Compound & Space group & Case & Method & Cell volume per atom [Å3/atom] \\
\hline
Mg2TiSnO6 & R3 & - & SevenNet-0 (machine-learned potential) & 11.1 \\
hexagonal lanthanum chloride & - & - & r2SCAN & 26.8 \\
VW & Cmmm & -3% biaxial strain in the (001) plane & PBE & 14.4 \\
W6Mo & Fmmm & +2% biaxial strain in the (010) plane & EAM (force field) & 16.2 \\